Simulation summary

Formula, Space group, Method, States at the Fermi level [per eV per atom]
trigonal Fe2YBa3O8, "P-3m1, no. 164", r²SCAN+U, 0.70
monoclinic AlZn3Mg, "P21/m, no. 11", r2SCAN meta-GGA, 0.26
orthorhombic RhP, "Pnma, no. 62", r2SCAN meta-GGA, 0.41
rhombohedral Co9Ta2La, "R-3m, no. 166", r2SCAN meta-GGA, 0.94
tetragonal MnZrAs, "I4/mmm, no. 139", r2SCAN meta-GGA, 0.43
orthorhombic Cu2CaBa, "Amm2, no. 38", r2SCAN meta-GGA, 0.68
tetragonal CuNi6W, "P4/mmm, no. 123", r2SCAN meta-GGA, 0.60
orthorhombic PdYBaS3, "Cmcm, no. 63", r2SCAN meta-GGA, 0.61